Simulation summary

| crystal | space group | measured | theory | ΔHf [eV atom⁻¹] |
|---|---|---|---|---|
| Ca₃Hg₂AsP₃ | Cm | - | LDA | -0.77 |
| hexagonal hafnium diboride | - | formation enthalpy = -328.9 kJ/mol (hexagonal, 298 K) | WC | -1.06 |
| YAgTeSe | P2/m | - | PET-MAD-S 1.6 (machine-learned potential) | -1.25 |
| Ni5Ag2Sn | I4/mmm | - | PBEsol | 0.02 |
| La4SnSbTe2 | P2/m | - | r2SCAN+SOC | -1.59 |
| MoCoNi₂Si₅ | Imm2 | - | RPA@r2SCAN | -0.19 |
| Ti₆Ge₂Pt | P-62m | - | WC | -0.65 |
| La₁₂Pb₃Al | P4/mmm | - | r²SCAN | -0.43 |